{"compound": "BaCu2GeSn", "space_group": "I4mm, #107", "method": "DFT (LDA)", "calculated VBM–CBM gap [eV]": 0.0}
{"compound": "AuCClSe", "space_group": "Cmcm, #63", "system": "(010) biaxial strain, ε = -1.5%", "method": "r2SCAN0", "calculated VBM–CBM gap [eV]": 3.8}
{"compound": "hexagonal GaInO3", "space_group": "P6_3/mmc, #194", "system": "sheared by +2.25% between the [11-20] and [0001] axes", "method": "GW (G0W0 from r2SCAN)", "calculated VBM–CBM gap [eV]": 3.3, "observed": "unstrained GaInO3 (β-Ga2O3 type, C2/m): band gap = 3.3 eV (approximate)"}
{"compound": "B19 IrW", "system": "sheared by +1.12% between the [001] and [100] axes", "method": "DFT-r2SCAN", "calculated VBM–CBM gap [eV]": 0.0}